When a neutral Au vacancy defect in AuCu3Sn4 [P2/m] (supercell size: 32 atoms) is calculated with GGA-PBE, the average outward displacement of the defect's nearest neighbors is -0.137 Å and the displacement d_max of the most displaced host atom is 0.174 Å.